Calculated properties

hydroxylated wurtzite ZnO(0001), with 5.6 bridging OH per nm², bis(ethylcyclopentadienyl)ruthenium adsorbed on a full inhibitor layer of (dimethylamino)trimethylsilane (bound by SiMe3(NMe2) + H* → SiC3H9* + C2H7N; 2.8 per nm²), less one molecule per cell,, 1.44 nm² cell by r2SCAN+rVV10 (remark: the polar slab has an unscreened field) -> shortest distance from the molecule's Ru to the surface's H 2.72 Å, height of the precursor's Ru above the undisturbed layer's top heavy atom 0.8 Å, net Bader charge of the adsorbed molecule 0.01 e